We ran r²SCAN on Zr2CN [C2/c] and found that its elastic constant (C46) is -0.3 GPa.
We ran r²SCAN on La2Ru2Si [C2/c] and found that its elastic constant (C44) is 29.8 GPa, its elastic constant (C55) is 36.1 GPa, its elastic constant (C66) is 16.3 GPa, its elastic constant (C15) is -3.4 GPa, its elastic constant (C25) is 15.5 GPa and its elastic constant (C35) is 6.4 GPa.
When Y2IrPdSi4 [Amm2] is calculated with r²SCAN, the elastic constant (C44) is 60.6 GPa, the elastic constant (C55) is 56.1 GPa and the elastic constant (C66) is 45.6 GPa.
We ran r²SCAN+U on CrV2O4 [I4_1/a] and found that its elastic constant (C11) is 327 GPa, its elastic constant (C12) is 151 GPa, its elastic constant (C13) is 106 GPa, its elastic constant (C33) is 157 GPa, its elastic constant (C44) is 75.0 GPa and its elastic constant (C66) is 91.5 GPa.
When CoFeSbO6 [P-31c] is calculated with r²SCAN+U, the elastic constant (C11) is 369 GPa, the elastic constant (C12) is 163 GPa, the elastic constant (C13) is 127 GPa, the elastic constant (C33) is 246 GPa, the elastic constant (C44) is 105 GPa and the elastic constant (C15) is -7.4 GPa.
When SrRuF6 [P-1] is calculated with r²SCAN, the elastic constant (C45) is 5.1 GPa, the elastic constant (C46) is 7.6 GPa and the elastic constant (C56) is 6.2 GPa.
We ran r²SCAN on MgCr2HfS6 [R3] and found that its elastic constant (C15) is 0.1 GPa.
We ran r²SCAN on Ta4Mo [I4/m] and found that its elastic constant (C11) is 310 GPa, its elastic constant (C12) is 163 GPa, its elastic constant (C13) is 164 GPa, its elastic constant (C33) is 316 GPa, its elastic constant (C44) is 68.1 GPa and its elastic constant (C66) is 76.9 GPa.
We ran r²SCAN on Zr6MnGe2 [P-62m] and found that its elastic constant (C11) is 189 GPa, its elastic constant (C12) is 73.8 GPa, its elastic constant (C13) is 82.8 GPa, its elastic constant (C33) is 134 GPa and its elastic constant (C44) is 72.3 GPa.
We ran r²SCAN+rVV10 on 1T-TiS2 [P-3m1] and found that its elastic constant (C11) is 157 GPa, its elastic constant (C12) is 32.4 GPa, its elastic constant (C13) is 10.0 GPa, its elastic constant (C33) is 42.4 GPa, its elastic constant (C44) is 14.2 GPa and its elastic constant (C14) is -3.4 GPa.
We ran r²SCAN on Ti5Mo4Pd [P4/mmm] and found that its elastic constant (C11) is 234 GPa, its elastic constant (C12) is 152 GPa, its elastic constant (C13) is 140 GPa, its elastic constant (C33) is 251 GPa, its elastic constant (C44) is -0.4 GPa and its elastic constant (C66) is 23.7 GPa.
When La3Ga4Ge4 [P2/m] is calculated with r²SCAN, the elastic constant (C46) is 12.9 GPa.
When Sc6MgAl5 [Cmmm] is calculated with r²SCAN, the elastic constant (C44) is 92.4 GPa, the elastic constant (C55) is 93.5 GPa and the elastic constant (C66) is 16.6 GPa.
When AgSiTeO6 [C2/c] is calculated with r²SCAN, the elastic constant (C11) is 330 GPa, the elastic constant (C12) is 140 GPa, the elastic constant (C13) is 61.5 GPa, the elastic constant (C22) is 302 GPa, the elastic constant (C23) is 55.0 GPa and the elastic constant (C33) is 140 GPa.
We ran r²SCAN+rVV10 on TlAlS2 [C2/c] and found that its elastic constant (C46) is 0.1 GPa.
We ran r²SCAN on ordered Mg7Hf0.5Zr0.5 [Pm] and found that its elastic constant (C46) is 0.2 GPa.
When Pt6CuSn [P4/mmm] is calculated with r²SCAN, the elastic constant (C11) is 291 GPa, the elastic constant (C12) is 203 GPa, the elastic constant (C13) is 204 GPa, the elastic constant (C33) is 279 GPa, the elastic constant (C44) is 77.3 GPa and the elastic constant (C66) is 72.4 GPa.
We ran r²SCAN+rVV10 on Cu2MgSnTe4 [I-42m] and found that its elastic constant (C11) is 64.7 GPa, its elastic constant (C12) is 42.4 GPa, its elastic constant (C13) is 41.7 GPa, its elastic constant (C33) is 68.5 GPa, its elastic constant (C44) is 25.8 GPa and its elastic constant (C66) is 28.6 GPa.
We ran r²SCAN+rVV10 on C3H5N2NaO4S [P21/c] and found that its elastic constant (C11) is 74.5 GPa, its elastic constant (C12) is 18.8 GPa, its elastic constant (C13) is 13.2 GPa, its elastic constant (C22) is 27.6 GPa, its elastic constant (C23) is 19.1 GPa and its elastic constant (C33) is 33.7 GPa.
We ran r²SCAN+rVV10 on C14H14CuN4O6 [P-1] and found that its elastic constant (C44) is 6.9 GPa, its elastic constant (C55) is 11.0 GPa, its elastic constant (C66) is 3.9 GPa, its elastic constant (C14) is -3.3 GPa, its elastic constant (C15) is -3.0 GPa and its elastic constant (C16) is 1.8 GPa.
When Sr2Mo2O5N [Pmmm] is calculated with r²SCAN+U, the elastic constant (C11) is 397 GPa, the elastic constant (C12) is 87.7 GPa, the elastic constant (C13) is 150 GPa, the elastic constant (C22) is 314 GPa, the elastic constant (C23) is 91.6 GPa and the elastic constant (C33) is 325 GPa.
We ran r²SCAN on thallium(I) dichromate (Tl2Cr2O7) [P-1] and found that its elastic constant (C45) is 2.1 GPa, its elastic constant (C46) is -0.4 GPa and its elastic constant (C56) is -1.0 GPa.
When BiMnS2Br [C2/m] is calculated with r²SCAN, the elastic constant (C11) is 65.7 GPa, the elastic constant (C12) is 30.7 GPa, the elastic constant (C13) is 20.0 GPa, the elastic constant (C22) is 93.3 GPa, the elastic constant (C23) is 28.2 GPa and the elastic constant (C33) is 67.5 GPa.
We ran r²SCAN on Sr6RhAg2 [P2_1/c] and found that its elastic constant (C46) is -0.3 GPa.